First-principles data

Formula; Space group; Case; Theory; Remark; Result
Lu₂YF₃Br₆; C2/m; ε = +1% along [001], all other strain components zero; PET-OMAD-S+D3(BJ) (machine-learned potential); -; lowest ω_opt(Γ) (< 0 if imaginary) 33.49 cm⁻¹
IrNiSi; P42/mmc; -; DFT-HSE06; without LO-TO splitting; top zone-centre optical mode 446 cm⁻¹